r²SCAN with hybrid band edges predicts that the amorphous Si0.7Ge0.3O2/gallium nitride heterojunction (remark: a learned potential made the glass; this method failed a lab check: barrier for electrons) has a conduction-band offset ΔEc (insulator minus the semiconductor) of 2.224 eV.